PBE run on Cr3P [I-4], cobalt at the chromium position (next to 12 Cr and 2 P), 4.17% Co doping finished: cell parameter a = 9.083 Å, length of lattice vector c = 4.480 Å, mean dopant-site bond length (CN = 14) = 2.653 Å
PBE run on CoGe8Ru15Si8 [P1] finished: cell parameter a = 8.265 Å, cell parameter along the b axis = 8.267 Å, length of lattice vector c = 8.369 Å
PBE run on GeSe, 2D slab finished: cell parameter a = 3.974 Å, cell parameter along the b axis = 4.261 Å, avg. NN distance rNN = 2.530 Å, vertical height h between the lowest and highest atoms = 2.600 Å, mean separation ⟨d⟩ between selenium and its 3 closest neighbors = 2.621 Å
PBEsol run on Ge3SSeTe [P3m1] finished: cell parameter a = 3.952 Å, length of lattice vector c = 9.860 Å
PBEsol run on C2MoSi [P-4m2], gallium at the molybdenum position, 1 out of 8 finished: cell parameter a = 3.116 Å, length of lattice vector c = 4.773 Å, mean dopant-site bond length (CN = 4) = 2.050 Å, relative change in volume per atom = -0.303 %
PBE run on Co2RuTa [P4/mmm], palladium at the ruthenium position, 25% Pd doping finished: cell parameter a = 3.755 Å, length of lattice vector c = 3.700 Å, mean dopant-site bond length (CN = 12) = 2.662 Å, relative change in volume per atom = 0.462 %
r²SCAN+D3(BJ) run on SnTe2Zn [R3m] finished: cell parameter a = 4.261 Å, length of lattice vector c = 25.13 Å
PBEsol run on TiGeO4 [Cmmm] finished: cell parameter a = 6.401 Å, cell parameter along the b axis = 6.428 Å, length of lattice vector c = 2.891 Å, ρ = 5.150 g cm⁻³, avg. NN distance rNN = 1.912 Å, mean separation ⟨d⟩ between titanium and its 6 closest neighbors = 1.947 Å